Calculated properties

* clean Si$_{0.5}$Ge$_{0.5}$(001)-(2×1), coherently strained to the Si lattice constant (−2.0%), reaction AsH3(g) → AsH2* + H* (dissociative adsorption; AsH2 goes to the Ge atom and H to the Si atom) at the two atoms of one dimer (bare Si and bare Ge), 2.36 nm² cell: HSE06-D3(BJ)//r2SCAN+rVV10 (remark: not checked against measurements; one random arrangement of the alloy; the adsorbed state is at another site) adsorption energy of the reactant before it reacts (negative values mean binding) -1.27 eV
* adsorbate-free β-Si$_3$N$_4$(0001), etch step CF4(g) → CF2 (on 1 N) + 2 F (each on 1 Si) (CF4 breaking its C-F bond), 1.50 nm² cell: rev-vdW-DF2//r2SCAN+rVV10 (remark: not checked against measurements; the surface is metastable, as it has a lower form) ΔE$_{ads}$ before reaction (negative if bound) -0.23 eV, reaction energy with the separated reactants as the zero of energy -4.71 eV
* OH-covered amorphous SiO$_2$ (4.1 nm⁻²), etch step (*O)2Si(OH)2 + HF(g) → (*O)2SiF(OH) + H2O(g) (HF replacing OH), at a site where one Si atom starts bonded to O at 1.60, O at 1.63, O at 1.64, O at 1.64 Å, 1.45 nm² cell: RPBE//r2SCAN+rVV10 (remark: not checked against measurements; one patch of a glass that a learned potential made; one site of one small amorphous model; the surface is metastable, as it has a lower form) ΔE$_{ads}$ before reaction (negative if bound) -0.35 eV, reaction energy ΔE = E(separated products) − E(separated reactants) -0.26 eV, energy of the separated products relative to the separated reactants, at the most favourable site found -0.41 eV, energy of reaction from the isolated reactants to the adsorbed products, without desorption 0.21 eV, energy change on desorption of the gaseous product -0.47 eV
* 2×1-reconstructed clean Si(001), reaction Si2Cl6(g) → Si2Cl5* + Cl* (dissociative adsorption; the two halves go to the two atoms of one dimer) at whichever two nearby dimer atoms give the lowest path (bare Si and bare Si), 2.36 nm² cell: RPBE//r2SCAN+rVV10 (remark: not checked against measurements) adsorption energy of the reactant before it reacts (negative values mean binding) 0.52 eV, reaction energy with the separated reactants as the zero of energy, to the product -1.40 eV, reaction energy ΔE, separated reactants → product, at the most favorable site found -1.43 eV
* clean (10$\bar{1}$0)-oriented slab of wurtzite ZnO, ligand transfer O* + Hacnac → O-H* + acnac* (acnac = 4-iminopent-2-en-2-olate), which hands acnac to a top Zn atom (originally bonded to 3 O), 1.34 nm² cell: ωB97M-V//r2SCAN+rVV10 (remark: not checked against measurements) ΔE$_{ads}$ before reaction (negative if bound) -1.82 eV, reaction energy with the separated reactants as the zero of energy -1.72 eV, reaction energy (from the separated reactants to the product, in the surface's lowest form found) -2.23 eV
* fluorinated α-Al$_2$O$_3$ (0001) surface with an F coverage of 15.3 nm⁻², ligand transfer F* + Ga(CH3)3 → CH3* + GaF(CH3)2, which hands CH3 to a top Al atom (originally bonded to 3 O and 3 F), 1.37 nm² cell: r2SCAN+rVV10 (remark: not checked against measurements) ΔE$_{ads}$ before reaction (negative if bound) -0.40 eV
* otherwise hydrogen-covered 4H-SiC(0001), reaction H(g) + CH3* → CH4(g) (abstraction by a radical) at a surface Si atom, a neighbouring Si bears H, 0.98 nm² cell: RPBE//r2SCAN+rVV10 (remark: not checked against measurements) adsorption energy of the reactant before it reacts (negative values mean binding) 0.02 eV, net reaction energy including product desorption, from separated reactants to separated products -1.38 eV, energy of reaction from isolated reactants to adsorbed products, before any product desorbs -1.35 eV, ΔE$_{des}$ of the gaseous product -0.03 eV
* Ge(100)-p(2×2) with tilted dimers and no adsorbates, reaction Hf(NMe2)4 → Hf(NMe2)3* + NMe2* (dissociative adsorption), 1.28 nm² cell: RPBE//r2SCAN+rVV10 (remark: not checked against measurements) adsorption energy of the reactant before it reacts (negative values mean binding) -0.02 eV, reaction energy with the separated reactants as the zero of energy, to the product 0.37 eV